compound	symmetry	system	functional	remark	result
alpha-quartz SiO2	P3221	B on Si's site next to N on O's site, charge -1, spin 1/2, about C1 symmetry, nucleus: N with 1 B at 1.53 Å and 1 Si at 1.69 Å, part of the defect and with the most spin	HSE06	-	local p-channel spin population (PAW-sphere projection) 0.545 electrons
B4 ZnO	-	pair made of a N dopant on an O site and a vacant Zn site (N_O–Va_Zn), charge +1, spin 1, about C1 symmetry, nucleus: N with 1 O at 1.24 Å and 3 Zn at 2.14 to 2.19 Å, part of the defect and with the most spin	HSE06	-	local p-channel spin population (PAW-sphere projection) 0.561 electrons
Si2N2O	Cmc21	vacancy of Si, charge -1, spin 1/2, about C1 symmetry, nucleus: N with 2 Si at 1.71 Å, with the most spin	HSE06	this charge is never the stable one	local p-channel spin population (PAW-sphere projection) 0.538 electrons
monoclinic HfO2	P21/c	Co on Hf's site, charge +2, spin 3/2, about C1 symmetry, nucleus: O with 3 Hf at 2.06 to 2.12 Å, 5.2 Å from the atom with the most spin	HSE06	a lower, rearranged state exists; the ground state is unsure	local p-channel spin population (PAW-sphere projection) 0.078 electrons
beta-Si3N4	-	pair made of a C dopant on a N site and a C dopant on a Si site (C_N–C_Si), charge 0, spin 1/2, on the N site with 3 Si at a mean 1.73 Å, about Cs symmetry, nucleus: N with 3 Si at 1.73 to 1.74 Å, 2.85 Å from the atom with the most spin, mean of 2 alike	HSE06	-	local p-channel spin population (PAW-sphere projection) 0.035 electrons
α-Al2O3	No. 167	Fe dopant on an Al site (Fe_Al), charge +2, spin 3/2, about C3 symmetry, nucleus: O with 1 Fe at 1.80 Å and 3 Al at 1.93 to 2.13 Å, 1.8 Å from the atom with the most spin, mean of 3 alike	HSE06	-	local p-channel spin population (PAW-sphere projection) 0.061 electrons
β-Ga2O3	C2/m	vacancy of Ga, charge -2, spin 1/2, on the Ga site with 4 O at a mean 1.84 Å, about Cs symmetry, nucleus: O with 2 Ga at 1.98 Å, with the most spin	HSE06	the state is in doubt	local p-channel spin population (PAW-sphere projection) 0.733 electrons
rutile (TiO2)	-	Al dopant on a Ti site (Al_Ti), charge +1, spin 1, about Cs symmetry, nucleus: Ti with 6 O at 1.84 to 2.15 Å, 2.15 Å from the atom with the most spin, mean of 2 alike	HSE06	-	local p-channel spin population (PAW-sphere projection) -0.003 electrons; d-projected spin magnetization within the atom's PAW sphere -0.018 electrons